LAK on r2SCAN geometries gives an O atom (bonded to 3 In; 2.98 Å from the defect) at an O vacancy (charge 0; the missing O was bonded to 2 In and 2 Zn; nearest metals Zn at 1.5 Å, Zn at 1.9 Å, In at 1.9 Å, In at 2.4 Å and Ga at 3.5 Å) in a-InGaZnO4 cooled at a rate of 270 × 10¹² K/s (remark: such values missed their lab check; a learned potential made the glass) a C_Q(¹⁷O) of 6.08 MHz.
r²SCAN gives an O atom (bonded to 3 In and 1 Ga; 3.14 Å from the defect) at interstitial H (charge -1; as H on metal; nearest metals In at 1.8 Å, In at 2.1 Å, Ga at 3.3 Å, Zn at 3.4 Å and In at 3.6 Å) in amorphous InGaZnO_x (In/Ga/Zn molar ratio 2/2/1) (remark: such values missed their lab check; a learned potential made the glass; usually not the lowest form at this charge) a C_Q(¹⁷O) of 1.73 MHz and a ηQ of 0.59.
LAK on r2SCAN geometries gives an O atom (bonded to 1 In, 1 Ga and 2 Zn at 1.88 to 2.38 Å) in amorphous In-Ga-Zn oxide (In:Ga:Zn = 3:1:2) (defect-free, quenched sample 7) (remark: such values missed their lab check; a learned potential made the glass) a C_Q(¹⁷O) of 2.55 MHz.
r²SCAN gives an O atom (bonded to 2 In and 1 Ga at 1.89 to 2.19 Å) in amorphous In-Ga oxide (In:Ga = 1:1) (defect-free, quenched sample 1) (remark: such values missed their lab check; a learned potential made the glass) a C_Q(¹⁷O) of 5.06 MHz and a ηQ of 0.63.
HSE06 on r2SCAN geometries gives an O atom (bonded to 1 In, 1 Ga and 2 Zn; 3.12 Å from the defect) at interstitial H (charge -1; as a hydroxyl; nearest metals Ga at 2.5 Å, Ga at 2.6 Å, Zn at 2.7 Å, Zn at 2.7 Å and Zn at 3.0 Å) in amorphous InGaZnO_x (In/Ga/Zn molar ratio 2/1/2) (remark: such values missed their lab check; a learned potential made the glass; it may ionize in a larger cell; metals trap two of the electrons, and in HSE06 such forms are almost never as stable as charge +1; includes a lasting rearrangement of the glass) a C_Q(¹⁷O) of 1.55 MHz.
LAK on r2SCAN geometries predicts that an O atom (bonded to 3 In and 1 Zn; 1.70 Å from the defect) at an O vacancy (charge +2; the missing O was bonded to 2 In and 2 Zn; nearest metals In at 2.2 Å, In at 2.3 Å, Zn at 2.4 Å, Zn at 2.8 Å and Zn at 3.0 Å) in amorphous InGaZnO_x (In/Ga/Zn molar ratio 3/1/1) (remark: such values missed their lab check; a learned potential made the glass) has a C_Q(¹⁷O) of 2.48 MHz.
HSE06 on r2SCAN geometries gives an O atom (bonded to 1 In and 2 Ga; to 1 In and 3 Ga without the defect; 1.55 Å from the defect) at interstitial H (charge -1; as a hydroxyl; nearest metals Ga at 2.4 Å, In at 2.5 Å, Ga at 2.8 Å, Ga at 2.9 Å and In at 3.0 Å) in amorphous In-Ga-Zn oxide (In:Ga:Zn = 1:2:1) (remark: such values missed their lab check; a learned potential made the glass; it may ionize in a larger cell; metals trap two of the electrons, and in HSE06 such forms are almost never as stable as charge +1; includes a lasting rearrangement of the glass) a C_Q(¹⁷O) of -3.73 MHz.
r²SCAN predicts that an O atom (bonded to 1 In and 2 Zn; 3.31 Å from the defect) at an O vacancy (charge +2; the missing O was bonded to 1 In and 3 Zn; nearest metals Zn at 2.0 Å, Zn at 2.2 Å, Zn at 2.5 Å, In at 2.6 Å and Zn at 3.4 Å) in a-In-Zn-O (cation ratio In:Zn = 1:1) (remark: such values missed their lab check; a learned potential made the glass) has a C_Q(¹⁷O) of 5.02 MHz and a ηQ of 0.61.
HSE06 on r2SCAN geometries predicts that an O atom (bonded to 3 In; to 3 In and 1 Zn without the defect; 3.19 Å from the defect) at interstitial H (charge -1; as H on metal; nearest metals In at 1.8 Å, Ga at 2.4 Å, Zn at 2.6 Å, Zn at 2.7 Å and Ga at 3.3 Å) in amorphous InGaZnO_x (In/Ga/Zn molar ratio 1/1/4) (remark: such values missed their lab check; a learned potential made the glass; usually not the lowest form at this charge) has a C_Q(¹⁷O) of -2.36 MHz.
LAK on r2SCAN geometries predicts that an O atom (bonded to 1 In, 1 Ga and 1 Zn at 1.82 to 2.10 Å) in amorphous In-Ga-Zn oxide (In:Ga:Zn = 1:1:2) (defect-free, quenched sample 2) (remark: such values missed their lab check; a learned potential made the glass) has a C_Q(¹⁷O) of 4.42 MHz.
LAK on r2SCAN geometries predicts that an O atom (bonded to 3 Ga; 3.70 Å from the defect) at interstitial H (charge +1; as a hydroxyl; nearest metals Ga at 2.4 Å, Ga at 2.5 Å, Ga at 2.8 Å, Ga at 3.3 Å and Ga at 3.3 Å) in amorphous Ga2O3 (remark: such values missed their lab check; a learned potential made the glass; includes a lasting rearrangement of the glass) has a C_Q(¹⁷O) of 4.72 MHz.
HSE06 on r2SCAN geometries gives an O atom (bonded to 3 In and 1 Zn; 2.92 Å from the defect) at interstitial H (charge -1; as a hydroxyl; nearest metals Zn at 2.3 Å, In at 2.5 Å, In at 2.6 Å, In at 2.6 Å and In at 2.8 Å) in amorphous InGaZnO_x (In/Ga/Zn molar ratio 4/1/1) (remark: such values missed their lab check; a learned potential made the glass; it may ionize in a larger cell; metals trap two of the electrons, and in HSE06 such forms are almost never as stable as charge +1) a C_Q(¹⁷O) of 1.76 MHz.
r²SCAN predicts that an O atom (bonded to 3 In and 1 Ga; 2.75 Å from the defect) at an O vacancy holding one H (charge -1; as H on metal; the missing O was bonded to 3 In and 1 Ga; nearest metals Ga at 1.3 Å, In at 1.7 Å, In at 2.6 Å, In at 2.6 Å and In at 3.7 Å) in a-In-Ga-O (cation ratio In:Ga = 3:1) (remark: such values missed their lab check; a learned potential made the glass; metals trap two of the electrons, and in HSE06 such forms are almost never as stable as charge +1) has a C_Q(¹⁷O) of 3.35 MHz and a ηQ of 0.49.
LAK on r2SCAN geometries gives an O atom (bonded to 1 In and 3 Zn; 3.15 Å from the defect) at interstitial H (charge -1; as H on metal; nearest metals Zn at 1.7 Å, Zn at 1.7 Å, In at 2.6 Å, Zn at 2.8 Å and Zn at 3.0 Å) in amorphous In-Zn oxide (In:Zn = 1:3) (remark: such values missed their lab check; a learned potential made the glass; usually not the lowest form at this charge; includes a lasting rearrangement of the glass) a C_Q(¹⁷O) of -1.83 MHz.
LAK on r2SCAN geometries predicts that an O atom (bonded to 1 In and 2 Ga; 3.26 Å from the defect) at interstitial H (charge -1; as H on metal; nearest metals Ga at 1.6 Å, In at 2.1 Å, Ga at 2.9 Å, Ga at 3.3 Å and Ga at 3.7 Å) in amorphous In-Ga-Zn oxide (In:Ga:Zn = 2:1:1) (remark: such values missed their lab check; a learned potential made the glass; usually not the lowest form at this charge; includes a lasting rearrangement of the glass) has a C_Q(¹⁷O) of 4.36 MHz.
LAK on r2SCAN geometries gives an O atom (neighbours Zn at 1.91 Å (which has 4 O), In at 2.07 Å (5 O), In at 2.18 Å (6 O); 2.35 Å from the defect) at an O vacancy holding one H (charge +1; as H on metal; the missing O was bonded to 2 In, 1 Ga and 1 Zn; nearest metals In at 2.0 Å, In at 2.2 Å, Zn at 2.5 Å, Ga at 2.8 Å and Zn at 3.6 Å) in amorphous InGaZnO_x (In/Ga/Zn molar ratio 5/1/3) (remark: such values missed their lab check; a learned potential made the glass; the structure isn't a minimum in HSE06) a C_Q(¹⁷O) of 2.98 MHz and a ηQ of 0.89.